{"compound": "Co6Ge2B", "space_group": "Amm2", "method": "r²SCAN", "magnetic moment [μ_B/atom]": 0.00}
{"compound": "Y2C2Te", "space_group": "C2/c", "method": "r²SCAN", "magnetic moment [μ_B/atom]": 0.00}